Simulation summary

Calculations on Cu_Mg in tetragonal magnesium cadmium zinc selenide MgCdZn2Se4 [I-42m] (1 in 5) with DFT-HSE06 (remark: doubtful: it includes the strain energy of another functional's geometry) yield a substitutional energy of 3.04 eV. With DFT-HSE06, we obtain for Sb_W in D019 WIr3 (16.7% Sb) a density of states within about 0.4 eV of the Fermi energy of 0.413 states/eV per atom. Calculations on the (010) facet of orthorhombic Cd3S2Se [Fdd2] (12.5 Å film) with DFT-HSE06 yield a theoretical band gap Eg of 2.31 eV. Calculations on tetragonal intermetallic CrRh2Pt [P4/mmm] with r2SCAN+rVV10 yield a density of states within about 0.4 eV of the Fermi energy of 1.026 states/eV per atom, a spin polarisation of the electronic states near the Fermi level of 33.34 % and a largest single-site spin moment (m_max) of 2.792 Bohr magnetons. Calculations on L12 VCo3 with GAM yield a density of states within about 0.4 eV of the Fermi energy of 1.208 states/eV per atom. Calculations on Co_Cu in hexagonal lanthanum copper oxide LaCuO2 [P63/mmc] (1 in 8) with DFT-HSE06 (remark: doubtful: it includes the strain energy of another functional's geometry) yield a substitutional energy of -0.34 eV. With optB88-vdW, we obtain for the (11-20) facet of rhombohedral potassium azide [R-3m] (8.3 Å film) an electron affinity χ of 0.83 eV. Calculations on La_Rh^{0} in rhombohedral lanthanum rhodium germanide La2Rh3Ge [R-3m] (24-atom cell, from the pure elements) with DFT-PBEsol yield a defect formation energy of 2.98 eV. With DFT-r2SCAN, we obtain for Co_Ga^{0} (site 2 of 3) in orthorhombic intermetallic Y4CoGa3 [Pmm2] (32-atom cell) (remark: doubtful: the result may have an error that comes from the set-up or the analysis) a mean radial shift ⟨Δr⟩ of the defect's first neighbours (negative if inward) of 0.018 angstrom. Calculations on a neutral Al-on-Se antisite in AlSeAt [C2/m] (36-atom cell) with DD-PBE0 (remark: doubtful) yield a theoretical width of the largest electronic gap close to EF of 1.486 eV and a theoretical highest occupied to lowest unoccupied eigenvalue gap of 1.486 eV. Calculations on a neutral Cu vacancy in ScTiCu4Al2 [P4/mmm] (32-atom cell, from the pure elements) with DFT-PBEsol yield a defect formation energy of 0.93 eV. Calculations on a slab cut parallel to the (10-11) plane of intermetallic Mg8Ag6Sn (about 13 Å thick (on the ordered crystal's own axes), with Zn for the outermost Ag) with HSE12s yield a work function φ of 3.94 eV. With DFT-r2SCAN, we obtain for the (11-20) facet of trigonal titanium cobalt nickel silicide Ti2CoNi2Si4 [P3m1] (5.8 Å film) a work function φ of 4.42 eV. Calculations on RhPdAs [P-62m] with DFT-HSE06 yield a theoretical band gap Eg of 0.00 eV. With r2SCAN+D3(BJ), we obtain for the (001) facet of orthorhombic MgB2C2 [Pnnm] (9.7 Å film) a theoretical band gap Eg of 1.64 eV. With DFT-r2SCAN, we obtain for the (001) facet of monoclinic intermetallic Mo2Rh2Pt5 [C2/m] (15.6 Å film) a density of states within about 0.2 eV of the Fermi energy of 1.050 states/eV per atom.